Simulation summary

DD-r²SCANH run on Mg2CuInS4 [I-42m, tetragonal] finished: calculated E_gap = 2.86 eV
DFT-HSE06 run on CaScZn4 [Pmmm, orthorhombic] finished: density of states N(E) averaged over approximately EF ± 0.2 eV = 0.432 states/eV per atom